When Ag replacing Zn in ordered Mg0.5Cd0.25Zn0.25O in No. 115 (1-in-8 replacement) is calculated with DFT (LDA) (remark: doubtful: it includes the strain energy of another functional's geometry), the substitution energy is 4.02 eV. When Ga replacing Al in AlAgBaH6 in No. 216 (1-in-4 replacement) is calculated with DFT-PBEsol (remark: doubtful), the substitution energy is 0.64 eV. When P replacing Se (next to 6 Sn) in Sn2GeSeTe2 in No. 156 (1-in-6 replacement) is calculated with DFT-r2SCAN, the substitution energy is 1.12 eV. We ran DFT-r2SCAN on Mn replacing Nb in AlRu2Nb in No. 225 (1-in-8 replacement) and found that its substitution energy is 0.99 eV. When In substituting for Mg in MgZnSn2As4 in I-4 (1 in 5) is calculated with DFT-HSE06 (remark: doubtful), the substitution energy is 1.08 eV. When K replacing La in rhombohedral AlLaO3 in No. 167 (1-in-8 replacement) is calculated with DFT-PBEsol, the substitution energy is 8.11 eV. We ran PET-OMAD-S (machine-learned potential) on Ga substituting for Zn (next to 6 Cu and 8 Zn) in Cu4Zn3 in I4/mmm (1 in 15) and found that its substitution energy is -0.01 eV. We ran DFT (LDA) on Al replacing Cd in ordered Cd0.2Hg0.4Zn0.4S in No. 160 (1-in-4 replacement) and found that its substitution energy is -0.78 eV. When B replacing C (site 6 of 6) in GeSiC3 in No. 8 (1-in-18 replacement) is calculated with DFT-PBEsol, the substitution energy is -2.23 eV. We ran DFT-r2SCAN on Hf replacing Sc in Au2RhSc in No. 139 (1-in-9 replacement) and found that its substitution energy is -0.03 eV. We ran DFT-PBEsol on Sn replacing Ga in GaRh7 in No. 225 (1-in-4 replacement) and found that its substitution energy is 0.30 eV. When Ga replacing Ni in NiRh2MgN in No. 123 (1-in-6 replacement) is calculated with MACE-MPA-0 (machine-learned potential) (remark: doubtful), the substitution energy is 0.38 eV. When Cd substituting for In in CuInTe2 in I-42d (1 in 8) is calculated with r2SCAN+SOC (remark: doubtful: it includes the strain energy of another functional's geometry), the substitution energy is 0.05 eV. We ran DFT-PBEsol on Sr replacing Ba in AlInPd2Ba in No. 67 (1-in-6 replacement) and found that its substitution energy is -0.19 eV. We ran TM on W replacing In in zinc-blende InN (1-in-27 replacement) (remark: doubtful: it includes the strain energy of another functional's geometry) and found that its substitution energy is 0.41 eV. We ran DFT-PBEsol on Ga replacing Cd in ordered Mg0.75Cd0.25O in No. 31 (1-in-4 replacement) and found that its substitution energy is -0.80 eV. We ran PET-OMAD-S (machine-learned potential) on Ag replacing Zr in WC-type ZrTe (1-in-18 replacement) and found that its substitution energy is 2.34 eV. We ran DFT-HSE06 on Si substituting for Mg in Mg2VO4 in Fd-3m (1 in 8) and found that its substitution energy is 0.17 eV. When Te substituting for As (next to 3 Al and 1 In) in In2Al2AsSb3 in Cm (1 in 6) is calculated with DFT-r2SCAN (remark: doubtful), the substitution energy is 0.37 eV. When Y replacing La in Al4Sc5La in No. 123 (1-in-4 replacement) is calculated with DFT-PBEsol, the substitution energy is 0.04 eV. When Zn substituting for Ga (site 1 of 3) in Ba2Pd3Ga4Sn in C222 (1 in 12) is calculated with PET-OMAD-S (machine-learned potential), the substitution energy is 0.31 eV. We ran DFT-r2SCAN on Br replacing I in γ-Ag3SI (1-in-9 replacement) and found that its substitution energy is -0.31 eV. We ran r2SCAN+rVV10 on Mn replacing Co (site 1 of 3) in Al6Co3RhRu2 in No. 1 (1-in-9 replacement) (remark: doubtful: it includes the strain energy of another functional's geometry) and found that its substitution energy is 0.08 eV. We ran MACE-MPA-0 (machine-learned potential) on substitutional In in 2H-Ag (1-in-36 replacement) and found that its substitution energy is -0.25 eV. We ran DFT-PBEsol on Li replacing Cu in Cu4AgGd in No. 216 (1-in-16 replacement) and found that its substitution energy is 0.20 eV. We ran r2SCAN+SOC on Re replacing Sn in SnAu5 in No. 155 (1-in-4 replacement) (remark: doubtful) and found that its substitution energy is 2.76 eV. When Mg replacing Ti (14-fold site) in RuTi3 in No. 123 (1-in-24 replacement) is calculated with DFT-PBEsol, the substitution energy is 0.75 eV. When C replacing O (6-fold site) in Nb2SrBa3O9 in No. 164 (1-in-18 replacement) is calculated with DFT-PBEsol, the substitution energy is 8.42 eV. When Br substituting for Te in Sc3As2Te in P63/mmc (1 in 8) is calculated with DFT (LDA) (remark: doubtful: it includes the strain energy of another functional's geometry), the substitution energy is -0.19 eV. We ran mBEEF on Li replacing Pt in PtBa3O4 in No. 139 (1-in-4 replacement) (remark: doubtful: it includes the strain energy of another functional's geometry) and found that its substitution energy is -0.29 eV. We ran PET-OMat-S (machine-learned potential) on Ru replacing Fe in Fe4MnSc in No. 216 (1-in-16 replacement) and found that its substitution energy is -0.01 eV. When Sc replacing Nb in NbLiO2 in No. 194 (1-in-8 replacement) is calculated with mBEEF (remark: doubtful: it includes the strain energy of another functional's geometry), the substitution energy is -0.30 eV.